Computed values

compound; system; method; remark; result
amorphous oxide of In and Zn in the atomic ratio 2:1; "O atom (bonded to 1 In and 2 Zn; to 2 In and 2 Zn without the defect; 2.64 Å from the defect) at an O vacancy holding one H (charge +1; as H on metal; the missing O was bonded to 3 In and 1 Zn; nearest metals In at 2.1 Å, Zn at 2.4 Å, In at 2.6 Å, In at 2.7 Å and In at 3.0 Å)"; HSE06 on r²SCAN geometries; "such values missed their lab check; a learned potential made the glass; includes a lasting rearrangement of the glass"; ¹⁷O quadrupolar coupling constant C_Q 3.61 MHz
amorphous 2:3:1 indium-gallium-zinc oxide; "O atom (bonded to 2 Ga and 1 Zn; 2.46 Å from the defect) at interstitial H (charge -1; as H on metal; nearest metals Zn at 1.6 Å, Ga at 1.7 Å, Ga at 3.2 Å, Ga at 3.5 Å and Zn at 3.6 Å)"; r2SCAN meta-GGA; "such values missed their lab check; a learned potential made the glass; usually not the lowest form at this charge"; "¹⁷O quadrupolar coupling constant C_Q 6.04 MHz; EFG asymmetry parameter η 0.18"
amorphous In-Ga-Zn oxide (In:Ga:Zn = 3:2:1); "O atom (bonded to 3 In and 1 Zn; 3.55 Å from the defect) at an O vacancy holding one H (charge +1; as H on metal; the missing O was bonded to 1 In, 2 Ga and 1 Zn; nearest metals Ga at 1.9 Å, In at 2.4 Å, Zn at 2.5 Å, Ga at 2.6 Å and Ga at 3.5 Å)"; r2SCAN meta-GGA; "such values missed their lab check; a learned potential made the glass"; "¹⁷O quadrupolar coupling constant C_Q -2.00 MHz; EFG asymmetry parameter η 0.39"
amorphous oxide of In and Zn in the atomic ratio 1:2; "O atom (bonded to 4 Zn; to 1 In and 3 Zn without the defect; 2.72 Å from the defect) at interstitial H (charge -1; as a hydroxyl; nearest metals Zn at 2.5 Å, Zn at 2.6 Å, Zn at 2.7 Å, Zn at 2.8 Å and Zn at 2.9 Å)"; HSE06 on r²SCAN geometries; "such values missed their lab check; a learned potential made the glass; it may ionize in a larger cell; metals trap two of the electrons, and in HSE06 such forms are almost never as stable as charge +1; includes a lasting rearrangement of the glass; the sign means little, as η is near 1"; ¹⁷O quadrupolar coupling constant C_Q 3.37 MHz